DFT results

crystal & system & functional & shortest N(adsorbate)-Hf(surface) bond length [Å] & shortest donor-H-to-acceptor distance in N-H···O hydrogen bonds from the adsorbate [Å] & largest N-H bond length change, adsorbed minus free molecule [Å] \\
\hline
NH2 precursor or reactant on an unpassivated monoclinic HfO2(-111) surface & coverage 0.76 × 10¹⁴ cm⁻², molecular state & r2SCAN+rVV10 & 2.27 & 2.17 & -0.009 \\